- ferroelectric orthorhombic ZrO2, O(1s) photoemission peak: HSE06 hybrid DFT core-level binding energy referenced to the VBM 526.46 eV
- Ca2Mo3O8 (space group #186), evaluated at temperature T = 300 K: r2SCAN+U ω at 50% κph accumulation (100 nm grains) 73 cm⁻¹, ω at 90% κph accumulation (100 nm grains) 218 cm⁻¹